Computed values

Compound & Space group & Method & Remark & Result \\
\hline
LuAlSi2O7 & C2 & r2SCAN meta-GGA & without LO-TO splitting & highest Γ-point phonon frequency 1023 1/cm \\
Ru2PtAl3 & P4/mmm & DFT (PBEsol) & - & electronic DOS in a window of about ±0.2 eV centered on the Fermi energy 0.477 states/eV per atom; Hill-averaged shear modulus G$_H$ 104.7 GPa; Young's modulus (Voigt–Reuss–Hill average) 270.2 GPa; C$_{11}$ 319.6 GPa; C$_{12}$ 176.7 GPa; C$_{13}$ 143.7 GPa \\